At the DFT-r2SCAN level, an In atom (bonded to 6 O; 3.64 Å from the defect) at interstitial H (charge -1; as H on metal; nearest metals Zn at 1.6 Å, Zn at 1.8 Å, In at 2.7 Å, In at 2.7 Å and Zn at 3.2 Å) in amorphous-phase InGaZnO4 (remark: not checked against measurements; a learned potential made the glass; usually not the lowest form at this charge; includes a lasting rearrangement of the glass; without the cell's charged background, about 0.2 eV higher per unit of positive charge; with the core hole its sign may differ) shows an initial-state chemical shift of the In 1s binding energy from its mean in the defect-free film of -0.14 eV and an In 1s binding energy shift in the initial-state approximation, relative to the same atom without the defect of -0.14 eV.